*RuOF → *RuO + *F on Ru(0001) predosed with nitrogen to 5.9 atoms nm⁻², slab area 1.02 × 10⁻¹⁴ cm² per cell
functional: rev-vdW-DF2
remark: this method puts whole depositions too far uphill
energy change of the surface reaction, each species adsorbed on its own: -0.21 eV